DFT results

DFT-r2SCAN predicts that the (311) face of Fe2Co5Ni5 [C2/m, #12] has an adsorption energy of H by r2SCAN of -0.66 eV, an adsorption energy of O by r2SCAN of -0.50 eV and an adsorption energy of H less that of O by r2SCAN of -0.17 eV. DFT-r2SCAN predicts that the (20-1) face of Zr2NbC2 [C2/m, #12] has an adsorption energy of H by r2SCAN of -1.01 eV, an adsorption energy of OH by r2SCAN of -2.07 eV and an adsorption energy of H less that of OH by r2SCAN of 1.06 eV.